Calculated properties

Compound; Symmetry; Theory; Atomic volume [A^3/atom]
Ba2Au5Bi3; Ibam; r2SCAN+rVV10; 27
rubidium scandium titanium oxide RbScTi2O6; C2/c, No. 15; r2SCAN; 17
Ra3P2S8; P-3m1, No. 164; r2SCAN+rVV10; 27
potassium rhodium iridium oxide K4Rh3IrO8; R-3m, No. 166; r2SCAN; 13
potassium thallium plutonium bromide K2TlPuBr6; P21/c, No. 14; r2SCAN+U; 37
potassium uranium plutonium selenide K2U2PuSe6; C2/m, No. 12; r2SCAN+rVV10; 32
SiOF2; P21, No. 4; r2SCAN+rVV10; 13
lithium niobium chloride LiNb3Cl8; Cmce, No. 64; r2SCAN; 24